Computed values

We ran r2SCAN+rVV10//PBE0-D3(BJ) on the gas-phase reaction Rh(acac)3 → Rh(acac)2(CH3) + CH3C(O)CHCO (acac: acetylacetonate) (remark: not checked against measurements) and found that its enthalpy change for the reaction at 298 K is 213.6 kJ/mol.
When the gas-phase ion-pair formation e⁻ + SiMe3(NMe2) → SiMe3⁺ + NMe2⁻ + e⁻ is calculated with PBE0-D3(BJ)//ωB97X-D3(BJ) (remark: not checked against measurements), the thermochemical onset at 0 K is 9.67 eV.
When S_i in ruthenium (Ru) (P63/mmc, No. 194) is calculated with DFT-r2SCAN (remark: not checked against measurements), the formation energy above that of the most favorable S site is 1.99 eV.
We ran DFT-r2SCAN on S substituting for Al at the (101)[010] symmetric tilt grain boundary in θ-CuAl2 (solute coverage 1.08 atoms/nm²) (remark: not checked against measurements; a lower structure of the clean boundary exists) and found that its segregation energy from the same sort of site in bulk CuAl2 (negative if bound) at the most stable site is -0.46 eV.
When an N dangling bond (backed by three Ga) with added H near the interface of SiO2 on the polar faces of GaN (depth 1.1 Å in the GaN, N-polar (000-1) face against SiO2, interface 2) is calculated with DFT-HSE06 (remark: one site in one model; shallow levels aren't counted; a lower structure may be missing), the defect charge q stable over the whole GaN bandgap is 0.00 e.
When the surface reaction CpH_ads → Cp_ads + H_ads on Al3Ta(110) with Al termination is calculated with harmonic transition-state theory on r2SCAN+rVV10//rev-vdW-DF2 (remark: the same calculation in rev-vdW-DF2 missed its lab check on barriers), the log10 k_fwd (s⁻¹) at 200 °C is 9.3, the log10 k_fwd (s⁻¹) at 300 °C is 10.1, the log10 k_fwd (s⁻¹) at 400 °C is 10.7 and the log10 of the fraction of gas-phase collisions with the surface that lead to reaction at 300 °C is -0.2.
We ran r2SCAN+rVV10 on ZnEt2 adsorbed on bare InP(110) (undissociated, 0.68 molecules/nm²) and found that its net Bader charge of the adsorbate is -0.02 e and its vacuum energy level shift on adsorption is -0.33 eV.
We ran r2SCAN+rVV10 on pseudomorphic Os on Au(110) (3 monolayers) (remark: two layers have merged into one denser, buckled layer) and found that its electronic work function (EWF) is 4.96 eV, its nearest-neighbor distance from the first layer to substrate Au is 2.77 Å, its average Bader charge of the first-layer atoms is 0.19 e, its size of the outermost atomic layer's Hirshfeld spin moment, per atom is 0.00 μB and its top-layer d-band centroid relative to the Fermi energy is -1.77 eV.
We ran DFT-r2SCAN on a Zn atom (bonded to 4 O; 2.47 Å from the defect) at an O vacancy holding two H (charge +2; as one H on metal and a hydroxyl; the missing O was bonded to 1 In and 3 Zn; nearest metals Zn at 2.0 Å, Zn at 2.0 Å, In at 2.1 Å, Zn at 2.4 Å and Zn at 3.6 Å) in amorphous oxide with a metal composition of In:Ga:Zn = 1:1:2 (remark: not checked against measurements; a learned potential made the glass; without the cell's charged background, about 0.2 eV higher per unit of positive charge; with the core hole its sign may differ) and found that its initial-state Zn 1s binding energy relative to the average for zinc in the defect-free film is 0.45 eV and its defect-induced initial-state shift in the Zn 1s binding energy of the same atom is 0.21 eV.
We ran DFT-HSE06 on W_In-H complex near the a-HfO2/a-In3GaZn2O8 interface (in the amorphous In3GaZn2O8, 3.0 Å away from interface 1) (remark: one site in one model; shallow levels aren't counted; the passivant doesn't stay bonded at the defect) and found that its Fermi-level-independent charge state in the band gap of amorphous In3GaZn2O8 is 4 e.
We ran DFT-r2SCAN on Laves phase CsBi2 (Fd-3m, No. 227) (remark: without dispersion, so weakly bound layers or chains may lie too far apart) and found that its length of lattice vector a is 9.770 Å. Experiment gives CsBi2 (Fd-3m) a = 9.746 Å (C15).
We ran r2SCAN with HSE06 band edges on interstitial Cu in alpha-Al2O3 (R-3c) (in the growth that favours it most, with chemical potentials relative to the elements of 0 eV for Cu) (remark: a lower state may be missing; not checked against measurements) and found that its E_f(q = +2, E_F = E_VBM) is -1.09 eV, its E_f(q = +1, E_F = E_VBM) is 1.79 eV, its E_f(q = -1, E_F = E_VBM) is 16.25 eV, its E_f(q = -2, E_F = E_VBM) is 24.46 eV, its E_f(q = -3, E_F = E_VBM) is 33.10 eV and its defect formation energy at mid-gap is 5.85 eV.
We ran rev-vdW-DF2 on Rh(CH3C(O)CHC(CH2)O)(C2H4)2 adsorbed on Rh(111) precovered with 15.9 Si per nm² (1.57 nm² cell) (remark: this method missed its lab check on clean surfaces) and found that its reaction energy to form it from solid rhodium and gaseous CH4, H2O and H2 is 8.19 eV.
When an adatom of Na on free-standing monolayer h-BN is calculated with DFT-HSE06 (remark: lacks dispersion, which matters here; such sites, shapes and spins missed their lab check), the nearest-neighbour Na–N distance in charge state 0 is 4.31 Å and the Na Bader charge, charge state 0 is 0.05 e.
We ran DFT-r2SCAN on an O atom (bonded to 1 Ga and 2 Zn; 3.40 Å from the defect) at an O vacancy holding one H (charge -1; as H on metal; the missing O was bonded to 1 In and 2 Ga; nearest metals Ga at 1.6 Å, Ga at 1.8 Å, In at 2.3 Å, Zn at 3.2 Å and Zn at 3.2 Å) in reduced-density amorphous InGaZnO4 (ρ = 4.75 g cm⁻³) (remark: not checked against measurements; a learned potential made the glass; metals trap two of the electrons, and in HSE06 such forms are almost never as stable as charge +1; without the cell's charged background, about 0.2 eV higher per unit of positive charge; with the core hole its sign may differ) and found that its initial-state O 1s binding energy relative to the average for oxygen in the defect-free film is 0.55 eV and its defect-induced initial-state shift in the O 1s binding energy of the same atom is -0.02 eV.
We ran ωB97X-D3(BJ) on gaseous ZrCl4(py)⁺ (doublet, cation of: tetrachloro(pyridine)zirconium) and found that its energy of zero-point vibrations is 2.638 eV.
When the V_O-C_O complex in monoclinic hafnium oxide (P21/c, No. 14) (charge +4, at a 4-fold site of O and a 3-fold site of O, C1 symmetry, local vibrational mode: the only one) is calculated with DFT-r2SCAN, the kinetic energy distribution (KED) fraction for the C atom in the defect is 0.76, the proportion of the vibrational mode's kinetic energy carried by an O neighbour 1.50 Å away from the C of the defect (greater share of 2 such neighbours) is 0.11 and the proportion of the vibrational mode's kinetic energy carried by an O neighbour 1.50 Å away from the C of the defect (lesser share of 2 such neighbours) is 0.11.
When interstitial H at the Σ5 (310)[001] symmetric tilt grain boundary in bcc Mo (0.31 nm² of boundary per H atom, tensile test along the boundary normal at T = 0 K, in-plane lattice constants held fixed, 52-site bicrystal, shortest in-plane dimension 5.2 Å, boundary separation 13 Å) is calculated with RPBE (remark: not checked against measurements; usually a few % past an instability), the theoretical tensile strength (peak normal stress) is 25.0 GPa.
When the etch reaction NiCl2(s) + 2 CH3CN(g) → NiCl2(CH3CN)2(g) of NiCl2 (bulk) (R-3m) is calculated with RPBE//r2SCAN+rVV10 (remark: only r2SCAN+rVV10 has a lab check's verdict; another spin state is close in energy), the energy of the overall reaction per atom removed is 0.00 eV.
We ran DFT-PBEsol on Nb_Al in CsCl-type ruthenium aluminide (remark: not checked against measurements) and found that its ΔE_f at a hydrostatic volume change ΔV/V_0 = -1.5% is 103 meV, its ΔE_f at a hydrostatic volume change ΔV/V_0 = +1.5% is -95 meV, its formation energy relative to the unstrained crystal at -2% biaxial strain in the (001) plane is 166 meV, its formation energy relative to the unstrained crystal at +2% biaxial strain in the (001) plane is -109 meV, its formation energy change ΔE_form (uniaxial stress ∥ [100], -1% strain) is 26 meV and its formation energy change ΔE_form (uniaxial stress ∥ [100], +1% strain) is -21 meV.
We ran ωB97M-V//ωB97X-D3(BJ) on the gas-phase dissociation ZrCpCl3 → ZrCpCl2 + Cl (remark: not checked against measurements) and found that its energy required to break the bond at T = 0 K is 4.70 eV.
We ran PBE0-D3(BJ) on the gas-phase reaction LaCp3 + H2O → LaCp2(OH) + CpH (remark: not checked against measurements; the saddle lies below the separated products; the barrier from the reactants' complex may be much higher) and found that its enthalpy of activation at 298 K (one step, relative to separated reactants) is 27.7 kJ/mol and its entropy of the transition state relative to the separated reactants at 298 K and 1 bar, single step is -133 J/(mol K).
When gaseous AsH(NHtBu) (name: (tert-butylamido)hydridoarsenic) is calculated with ωB97M-V//ωB97X-D3(BJ) (remark: not checked against measurements), the adiabatic ionization energy (AIE) is 6.73 eV.
When (cyclopentadienyl)tris(dimethylamido)hafnium adsorbed on a full inhibitor layer of trichloro(propyl)silane (bound by Si(nPr)Cl3 → SiC3H7* + 3 Cl*; 1.3 per nm²) on bare tungsten(110) (cell footprint 1.48 nm²) is calculated with r2SCAN+rVV10 (remark: not checked against measurements; the inhibitors move aside, over an unknown barrier), the adsorption energy of the intact molecule, negative when bound is -1.01 eV.